Within r2SCAN, Al5Mo [P321, no. 150] is found to have a mean Bader charge (Mo) of -1.97 e and a mean Bader charge (Al) of 0.39 e.